{"formula": "ZnLuCa", "sg": "I4mm, no. 107", "xc": "rMS-RPBEl", "atomic volume [Å³ per atom]": 27.6}
{"formula": "gallium nitride", "sg": "P42/mnm, no. 136", "xc": "GFN1-xTB (tight binding)", "energy difference ΔE with respect to the wurtzite phase [meV per atom]": 45.66}
{"formula": "Ba2CN2Br2", "sg": "C2/m, no. 12", "xc": "r²SCAN", "lowest zone-center optical phonon frequency (negative if imaginary) [cm⁻¹]": 61.82, "mean electronic dielectric constant ε_∞": 3.188, "directionally averaged long-wavelength refractive index": 1.785}
{"formula": "AlBiO4", "sg": "Cmcm", "xc": "evGW0@r²SCAN", "computed VBM–CBM gap [eV]": 2.02}
{"formula": "TiPt2Se6", "sg": "P-3m1", "xc": "rVV10", "remark": "without LO-TO splitting", "top zone-centre optical mode [cm⁻¹]": 264}
{"formula": "Pt6TiZn", "sg": "P4/mmm, no. 123", "xc": "r²SCAN", "formation energy from the elements [eV/atom]": -0.71}
{"formula": "PbSrLi2Sb2", "sg": "P-3m1, no. 164", "xc": "r²SCAN", "absorption edge at α = 10 μm⁻¹ [eV]": 1.237, "589 nm reflectivity [%]": 56.26, "n at 589 nm": 4.536, "k at 589 nm": 3.292, "n at 193 nm": 0.965, "k at 193 nm": 1.921}
{"formula": "PdGa", "sg": "P213", "case": "on the lattice of PdAl", "xc": "GGA-PBEsol", "EPC constant λ": 0.226, "electronic mean free path ℓ at room temperature [nm]": 13.52}
{"formula": "Ni2HfMg", "sg": "Cmmm, no. 65", "xc": "PBEsol+DMFT", "maximum long-time d-shell magnetic moment in the paramagnetic phase [μ_B]": 0.069, "instantaneous d-shell moment (maximum over sites) [μ_B]": 0.986, "m*/m_band": 1.190}
{"formula": "GaAlNa2S4", "sg": "I-42m, no. 121", "case": "in the Na2AlGaSe4 lattice", "xc": "GGA-PBEsol", "lowest zone-center optical phonon frequency (negative if imaginary) [cm⁻¹]": -39.00, "mean electronic dielectric constant ε_∞": 4.788, "directionally averaged long-wavelength refractive index": 2.188, "refractive index difference n_e − n_o": 0.234}
{"formula": "V2MgS4", "sg": "C2/m, no. 12", "case": "in the MgV2Se4 lattice", "xc": "HISS", "largest local magnetic moment (spin contribution) [μ_B]": 1.873}
{"formula": "RhZrLiGe", "sg": "F-43m, no. 216", "xc": "HSE", "remark": "doubtful", "hole effective mass (harmonic mean over directions) [m_e]": 0.829}
{"formula": "rubidium tetrachloropalladate", "sg": "P4/mmm, no. 123", "xc": "GGA-PBEsol", "atomic volume [Å³ per atom]": 31.4}
{"formula": "Ti2RuSi2", "sg": "C2/m", "xc": "vdW-DF-cx", "N(E) within ~0.4 eV of E_F [states/eV per atom]": 0.727}
{"formula": "In2GaP2Bi", "sg": "Cm, no. 8", "xc": "r²SCAN", "remark": "doubtful: two programs disagree under PBEsol", "lattice thermal conductivity at room temperature, averaged over x, y and z [W/m·K]": 7.180, "direction-averaged lattice contribution to the thermal conductivity at room temperature with every element isotopically pure [W/m·K]": 7.205}
{"formula": "Ru4FeMnTi2", "sg": "I4/mmm, no. 139", "xc": "r²SCAN+rVV10", "net magnetization [μB per atom]": 0.90}
{"formula": "Ga2InAl3As2P4", "sg": "C2, no. 5", "xc": "GGA-PBEsol", "Vickers hardness (empirical model) [GPa]": 6.382, "longitudinal sound velocity v_l (polycrystalline) [km s⁻¹]": 5.892, "isotropic aggregate V_S [km s⁻¹]": 3.312, "Debye temperature from elastic constants [K]": 392.3}
{"formula": "InTl2KF4", "sg": "Pm, no. 6", "xc": "DFT-LDA", "formation energy from the elements [eV/atom]": -2.04}
{"formula": "Ge2Sn3S7Se3", "sg": "P3m1", "xc": "rVV10", "arithmetic mean of the Voigt and Reuss shear moduli [GPa]": 17.78, "polycrystalline Young's modulus (Hill) [GPa]": 45.99, "second-order elastic constant C11 [GPa]": 106.0, "second-order elastic constant C12 [GPa]": 34.64, "second-order elastic constant C13 [GPa]": 20.33, "second-order elastic constant C33 [GPa]": 32.81}
{"formula": "sodium antimonite", "sg": "C2/c, no. 15", "xc": "MACE-MPA-0+D3(BJ) (machine-learned potential)", "remark": "doubtful: it relaxed to a cell whose proportions differ from the given one's by over 8%", "formation energy from the elements [eV/atom]": -1.73}
{"formula": "lead bismuth oxybromide", "sg": "I4mm, no. 107", "xc": "GGA-PBEsol", "formation energy from the elements [eV/atom]": -1.30}
{"formula": "Sn3Si11", "sg": "I-4m2, no. 119", "xc": "GGA-PBEsol", "lowest zone-center optical phonon frequency (negative if imaginary) [cm⁻¹]": 49.90, "lattice thermal conductivity at room temperature, averaged over x, y and z [W/m·K]": 27.89, "phonon thermal conductivity perpendicular to the c-axis at room temperature [W/m·K]": 35.69, "direction-averaged lattice contribution to the thermal conductivity at room temperature with every element isotopically pure [W/m·K]": 30.05}
{"formula": "CoZn2MnSe4", "sg": "P-42m, no. 111", "xc": "GGA-PBEsol", "remark": "doubtful", "atomic volume [Å³ per atom]": 21.2}
{"formula": "SrMgAl4", "sg": "P6/mmm", "xc": "PBEsol+D3", "formation energy from the elements [eV/atom]": -0.15}
{"formula": "C54 titanium digermanide", "case": "-1.5% [001] uniaxial strain, lateral dimensions fixed", "xc": "GGA-PBEsol", "lowest zone-center optical phonon frequency (negative if imaginary) [cm⁻¹]": 95.65}
{"formula": "HgCd4S3Te2", "sg": "R3m, no. 160", "xc": "HSE", "effective mass of electrons [m_e]": 0.10}
{"formula": "In4PAsSb2", "sg": "R3m, no. 160", "xc": "GGA-PBEsol", "atomic volume [Å³ per atom]": 30.6}
{"formula": "Li", "sg": "Im-3m", "case": "+2.4% uniaxial strain along [001], other dimensions held", "xc": "HSE", "N(E) within ~0.2 eV of E_F [states/eV per atom]": 0.403, "average Fermi velocity [10⁵ m/s]": 10.14, "strain energy E_s [meV per atom]": 0.327, "tension-positive uniaxial stress [GPa]": 0.301}
{"formula": "Al4GaN5", "sg": "I4/m, no. 87", "xc": "GGA-PBEsol", "effective mass of electrons [m_e]": 0.44}
{"formula": "Ga3PdMg2", "sg": "Pmm2, no. 25", "xc": "GGA-PBEsol", "lowest zone-center optical phonon frequency (negative if imaginary) [cm⁻¹]": 30.87}
{"formula": "KClF2", "sg": "R-3m, no. 166", "xc": "HSE", "computed min. direct gap [eV]": 5.276}
{"formula": "Pb3Mn4Ba2Ge", "sg": "Amm2, no. 38", "xc": "HSE", "remark": "not the ground state", "atomic volume [Å³ per atom]": 27.9}